Computed values

With DFT-PBEsol, we obtain for Ag4Al3 (I4/mmm) (remark: doubtful) a density of states N(E) averaged over approximately EF ± 0.2 eV of 0.274 states/eV per atom.
With hybrid DFT (HSE06), we obtain for the (010) surface of BaCu2Sb2Se6 (P-1) (20.4 Å film) a computed band gap of 1.25 eV.
Calculations on the neutral Va_O defect in Cs2 F4 O2 Te1 (C2/m) (36-atom supercell) with r²SCAN+rVV10 yield a computed width of the largest electronic gap close to EF of 3.945 eV and a computed energy gap between occupied and unoccupied states of 3.945 eV.
Calculations on the titanium ruthenium phosphide TiRuP (P-62m) with DFT (r2SCAN) yield a volume of 13.7 A^3/atom.
With MVS, we obtain for a (11-20) slab of intermetallic Ir3Zn (P-6m2) (6.8 Å thick film) a density of states N(E) averaged over approximately EF ± 0.2 eV of 1.088 states/eV per atom.
Calculations on Ba4 P1 S7 Te2 (P1) (far configuration) with BEEF-vdW (remark: doubtful: it includes the strain energy of another functional's geometry) yield a pair binding energy (negative = bound) of -2.377 eV.
With DFT-PBEsol, we obtain for the neutral La_Ca defect in intermetallic CaLa2Zn (P4mm) (32-atom supercell) a density of states N(E) averaged over approximately EF ± 0.4 eV of 1.155 states/eV per atom.
Calculations on the hafnium chromium nitride Hf2CrN3 (I4/mmm) with r²SCAN+rVV10 yield a density of states N(E) averaged over approximately EF ± 0.2 eV of 0.260 states/eV per atom, a spin polarization near the Fermi level of 10.16 % and a largest on-site spin moment of 3.116 μB.
With r²SCAN+rVV10, we obtain for the P_Se defect (site 2 of 5) in Pt5 S1 Se5 Te4 (P3m1) (1 in every 15 substituted) a density of states N(E) averaged over approximately EF ± 0.4 eV of 0.273 states/eV per atom.
Calculations on Cd substituting for Hg (site 2 of 2) in CuHgSeBr (Pmma) (1 in 8) with DFT-PBEsol yield a computed width of the largest electronic gap close to EF of 0.441 eV and a computed energy gap between occupied and unoccupied states of 0.441 eV.
With hybrid DFT (HSE06), we obtain for the Mn_Cr defect (9-fold site) in chromium arsenide Cr2As (P4/nmm) (1 in every 16 substituted) (remark: doubtful: the run may have ended in a false, metastable or unconverged electronic or spin state) a density of states N(E) averaged over approximately EF ± 0.4 eV of 0.404 states/eV per atom, a spin polarization near the Fermi level of 52.09 %, a total spin magnetic moment of the cell of 68.28 μB and a largest on-site spin moment of 4.443 μB.
With vdW-DF, we obtain for intermetallic WPtCu (P4/nmm) a density of states N(E) averaged over approximately EF ± 0.2 eV of 0.441 states/eV per atom.
With vdW-DF-cx, we obtain for a (110) film of ZrTiPd2 (about 13 Å thick (on the ordered crystal's own axes), with Pt for the outermost Pd) a density of states N(E) averaged over approximately EF ± 0.2 eV of 0.970 states/eV per atom.
Calculations on the neutral Va_N defect (site 2 of 3) in zirconium niobium molybdenum nitride Zr3Nb2MoN6 (P-6m2) (48-atom supercell) with r²SCAN+SOC yield a density of states N(E) averaged over approximately EF ± 0.4 eV of 0.439 states/eV per atom.
With DFT (r2SCAN), we obtain for the neutral Au_Ag defect (10-fold site) in intermetallic Au8Ag3Ga2 (Cmmm) (26-atom supercell) a density of states N(E) averaged over approximately EF ± 0.4 eV of 0.298 states/eV per atom.
Calculations on a (1 0 0) slab of ordered Mg0.5Zn0.5O (Pna21) (8.5 Å thick film) with DFT-PBEsol yield an EA of 3.64 eV.
With DFT (r2SCAN), we obtain for the (11-20) surface of RbCrVCl6 (P312) (9.3 Å film) a mean NN distance of 2.441 angstrom, an extent of the slab's atomic coordinates along the surface normal of 8.863 angstrom and a shortest interatomic distance of 2.262 angstrom.
Calculations on intermetallic ScV3Ru4 (P4/mmm) with hybrid DFT (HSE06) yield a density of states N(E) averaged over approximately EF ± 0.4 eV of 0.783 states/eV per atom.
Calculations on the neutral Va_Se defect (2-fold site) in Ga1 S1 Se1 (P1) (36-atom supercell) with r²SCAN+D3(BJ) yield a computed width of the largest electronic gap close to EF of 0.925 eV and a computed energy gap between occupied and unoccupied states of 0.925 eV.
Calculations on BaScAu (P4/nmm) with PET-OMAD-S (machine-learned potential) yield a bulk modulus of 40 GPa.
With DFT (r2SCAN), we obtain for a (1 0 0) slab of lutetium scandate (LuScO3) (Pnma) (11.3 Å thick film) an ionization potential (IP) of 6.10 eV.
Calculations on a (1 1 0) slab of yttrium scandium indium nitride YScIn2N4 (P4mm) (4.7 Å thick film) with DFT-PBEsol yield a computed band gap of 0.61 eV.
With HSE12s, we obtain for a (1 0 0) slab of intermetallic SrNiGa3 (I4mm) (8.5 Å thick film) (remark: doubtful: it includes the strain energy of another functional's geometry) a surface energy of 0.95 J/m².
With DFT (LDA), we obtain for Fe substituting for Al in Y3RhIn2Al3 (P31m) (1 in 9) a density of states N(E) averaged over approximately EF ± 0.4 eV of 0.587 states/eV per atom, a spin polarization near the Fermi level of -11.87 %, a total spin magnetic moment of the cell of 3.101 μB and a largest on-site spin moment of 2.614 μB.
Calculations on the Pd_In defect in hexagonal Ni3In (1 in every 6 substituted) with DFT (r2SCAN) yield a density of states N(E) averaged over approximately EF ± 0.4 eV of 0.930 states/eV per atom, a spin polarization near the Fermi level of -51.37 %, a total spin magnetic moment of the cell of 7.1 μB and a largest on-site spin moment of 0.481 μB.
Calculations on intermetallic Zr3Co2Cu (P4/mmm) with DFT (r2SCAN) yield a lattice parameter along the a axis of 3.197 angstrom, a c-axis length of 9.552 angstrom, a density ρ of 7.739 g/cm³, a mean NN distance of 2.753 angstrom and a shortest interatomic distance of 2.738 angstrom.
With DFT (LDA), we obtain for Sr2HfTe4 (Pbam) a harmonic average of the effective mass of holes over crystal directions of 0.331 m_e.
Calculations on a (0 0 1) slab of intermetallic WPt2 (Cmcm) (9.0 Å thick film) with PET-OMat-S (machine-learned potential) yield a surface energy of 1.89 J/m².
With SevenNet-0 (machine-learned potential), we obtain for a (1 0 0) slab of scandium silicide Sc2Si3 (Fdd2) (9.0 Å thick film) a surface energy of 1.02 J/m².
Calculations on Li2NiCu9 (P-3m1) with GAM yield a computed band gap of 0.00 eV.
With DFT (LDA), we obtain for the gold tin antimonide AuSn3Sb (P21/c) a density of states N(E) averaged over approximately EF ± 0.4 eV of 0.416 states/eV per atom.
With HSEsol, we obtain for the chromium molybdenum arsenide CrMoAs2 (Pmc21) a density of states N(E) averaged over approximately EF ± 0.2 eV of 0.423 states/eV per atom.